Simulation summary

With harmonic transition-state theory on optB88-vdW//rev-vdW-DF2, we obtain for CH3CH2OH* → CH2CH2OH* + H* on Ru(0001) precovered with 5.9 Cl/nm² (simulation cell of 1.02 nm² in the surface plane) (remark: the same calculation in rev-vdW-DF2 missed its lab check on clean surfaces' barriers; the barrier may be too high, as the path starts above the reactants' lowest state; any barrier to entering the layer is left out) a log10(sr) at 300 °C, with sr the reactive sticking coefficient without blocking by the layer of -2.6. With r2SCAN on r2SCAN+rVV10 geometries, we obtain for a vacuum-separated HfO2 (101) slab containing 8 cation planes and constructed from the non-centrosymmetric orthorhombic structure (space group Pca2_1) (polar axis along c, 3 NH3 adsorbed on each surface per 36 Å² cell) (remark: not checked against measurements; includes the effect of the field from its faces' net charge; the bare film is only metastable; it may have no barrier to the lower form; only metastable) an average adsorption energy E_ads per NH3 molecule, referenced to the clean slab (negative if favourable) of -1.063 eV. With HSE06-D3(BJ)//r2SCAN+rVV10, we obtain for the reaction AsH3(g) → AsH2* + H* (dissociative adsorption; AsH2 goes to the Ge atom and H to the P atom) at the two atoms of one dimer (bare Ge and bare P) on bare germanium (001) wafer surface, 2×1 reconstructed (2.56 nm² slab cell) (remark: not checked against measurements; its electronic state is in doubt) a reaction energy from separated reactants to product of -1.66 eV. Calculations on the gas-phase addition Mo((CH3)3CN)2Cl2 + H2O → Mo((CH3)3CNH)((CH3)3CN)(OH)Cl2 with ωB97M-V//ωB97X-D3(BJ) (remark: not checked against measurements) yield a ΔrH(298 K) of -44.7 kJ mol⁻¹, a ΔG_rxn (100 °C, 1 bar) of 13.0 kJ mol⁻¹, a ΔG_rxn (200 °C, 1 bar) of 28.3 kJ mol⁻¹, a ΔG_rxn (300 °C, 1 bar) of 43.4 kJ mol⁻¹ and a ΔG_rxn (400 °C, 1 bar) of 58.2 kJ mol⁻¹.